Y<sub>4</sub>SbO<sub>4</sub>I (C2/m, monoclinic)
functional: r²SCAN
bulk modulus: 80 GPa

Sr<sub>4</sub>Fe<sub>6</sub>O<sub>12</sub>Te (I-43m, cubic)
functional: HSE06
calculated minimum direct energy gap: 3.44 eV
calculated fundamental gap including spin–orbit effects: 3.25 eV

TaMn (Pm-3m, cubic)
functional: r²SCAN
ΔE<sub>f</sub>: -0.13 eV atom⁻¹

Ag2ScCl7 (C2/m)
functional: r²SCAN+rVV10
ΔE<sub>f</sub>: -1.34 eV atom⁻¹

Hf<sub>4</sub>PtSi<sub>5</sub> (Cm, monoclinic)
functional: r²SCAN
theoretical density: 10.57 g cm⁻³
formation energy ΔE<sub>cp</sub> relative to the most competing phases: 83 meV atom⁻¹
cohesive energy of the solid: 6.23 eV atom⁻¹
density of states at the Fermi level: 0.23 per eV per atom

BiRh<sub>2</sub>O<sub>6</sub> (Pnnm, orthorhombic)
functional: r²SCAN
largest atom-resolved magnetic moment: 0.27 μ_B
saturation magnetic polarisation J<sub>s</sub>: 0.11 T
magnitude of the spin polarization at the Fermi level: 97 %
FM stabilisation energy against the most favourable competing order: 9 meV per magnetic atom

Cr<sub>5</sub>Te<sub>6</sub> (P-31m, trigonal), (11-22)-oriented surface
functional: r²SCAN
work function φ: 4.67 eV

Co<sub>2</sub>Ni<sub>3</sub>B<sub>2</sub> (C2/c, monoclinic)
functional: r²SCAN
cell volume per atom: 9.2 Å^3/atom

CsTiF<sub>5</sub> (Pnma, orthorhombic)
functional: G0W0 from r²SCAN
calculated E<sub>g</sub>,dir − E<sub>g</sub> (G0W0, no excitonic effects): 0.00 eV

V2AgZn4Ga (P4/mmm)
functional: r²SCAN+rVV10
ΔE<sub>f</sub>: -0.07 eV atom⁻¹

Zn<sub>3</sub>Be<sub>2</sub>O<sub>5</sub> (P2<sub>1</sub>, monoclinic)
functional: r²SCAN
cell volume per atom: 9.5 Å^3/atom

BiSb (Pnma, orthorhombic)
functional: r²SCAN
cell volume per atom: 35.1 Å^3/atom

MgC2 (P42/mnm)
functional: diffusion Monte Carlo on cohesion (with LDA's fixed nodes)
DMC cohesive energy: 5.30 eV atom⁻¹

Ti<sub>2</sub>MoCr (Pmma, orthorhombic)
functional: r²SCAN
ΔE<sub>f</sub>: -0.01 eV atom⁻¹

SrCd<sub>2</sub>O<sub>3</sub> (P-3m1, trigonal)
functional: r²SCAN
theoretical density: 7.02 g cm⁻³
formation energy ΔE<sub>cp</sub> relative to the most competing phases: 27 meV atom⁻¹
cohesive energy of the solid: 3.88 eV atom⁻¹

Mn<sub>3</sub>O<sub>5</sub> (P-1, triclinic)
functional: r²SCAN+U
shear elastic modulus: 66 GPa
modulus of elasticity: 175 GPa

NbVMn<sub>6</sub> (Pm, monoclinic)
functional: r²SCAN
ΔE<sub>f</sub>: 0.10 eV atom⁻¹

AuGaZrO<sub>4</sub> (C2/c, monoclinic)
functional: r²SCAN+rVV10
theoretical density: 7.90 g cm⁻³
formation energy ΔE<sub>cp</sub> relative to the most competing phases: 100 meV atom⁻¹
cohesive energy of the solid: 5.78 eV atom⁻¹

chalcopyrite InAlAs<sub>2</sub> (I-42d, tetragonal)
functional: r²SCAN+rVV10
net magnetic moment μ: 0.00 μB per atom

MnZr<sub>3</sub>N<sub>5</sub> (P2/m, monoclinic)
functional: r²SCAN+rVV10
ΔE<sub>f</sub>: -1.55 eV atom⁻¹

MnP-type FeS (Pnma)
functional: r²SCAN+rVV10
net magnetic moment μ: 0.00 μB per atom

CrTiF8 (P21, No. 4)
functional: r²SCAN+U+rVV10
remark: the magnetic order is undecided
largest atom-resolved magnetic moment: 1.55 μ_B
saturation magnetic polarisation J<sub>s</sub>: 0.20 T
FM stabilisation energy against the most favourable competing order: 0.0 meV per magnetic atom

Hg<sub>2</sub>MnF<sub>6</sub> (C2/c, monoclinic)
functional: r²SCAN+U+rVV10
theoretical density: 7.52 g cm⁻³
formation energy ΔE<sub>cp</sub> relative to the most competing phases: 23 meV atom⁻¹

MnTi<sub>2</sub>GeO<sub>6</sub> (R-3, rhombohedral)
functional: r²SCAN+U
cell volume per atom: 12.9 Å^3/atom